AgSn2 (space group Pnnm) was studied in r2SCAN meta-GGA, where its formation energy equals 0.18 eV/atom. monoclinic Al2Ca2SrAs4 (space group C2/m) was studied in DFT (PBEsol), where its formation energy equals -0.89 eV/atom. Within r2SCAN+SOC, tetragonal Al4AuRh3 (space group P4/mmm) is found to have a formation energy of -0.94 eV/atom. tetragonal TaNaN2 (space group I-42d) was studied in r2SCAN meta-GGA, where its formation energy equals -1.12 eV/atom. Within DFT (PBEsol), monoclinic ordered MgS0.25Te0.75 (space group Cm) is found to have a formation energy of -0.95 eV/atom. Within PET-OMAD-S (machine-learned potential), Al2In3Ga3N8 (space group P3m1) is found to have a formation energy of -0.53 eV/atom. ZrTi3Sb2P2 (space group P3m1) was studied in PET-OMat-S (machine-learned potential), where its formation energy equals -0.96 eV/atom. Within HSE06 hybrid DFT, rhombohedral AuK2F (space group R-3m) is found to have a formation energy of -1.42 eV/atom. Within rev-vdW-DF2, tetragonal Ni4Ta (space group I4/m) is found to have a formation energy of -0.27 eV/atom. Within DFT (PBEsol), trigonal Sb3GaP4 (space group P3m1) is found to have a formation energy of 0.14 eV/atom. Within RPA@r2SCAN, orthorhombic BSe (space group Fmm2) is found to have a formation energy of -0.27 eV/atom. orthorhombic TiZr2N3 (space group Immm) was studied in r2SCAN+D3(BJ), where its formation energy equals -1.97 eV/atom.